DFT results

According to TM, TiNbGe4 (space group F222) has a density of electronic states g(E) within roughly 0.2 eV on either side of the Fermi level of 0.333 states/eV per atom.

According to DFT (LDA), LaTaNbIr2 (space group I-4m2) (remark: doubtful: it includes the strain energy of another functional's geometry) has a ΔH_f of -0.5 eV per atom.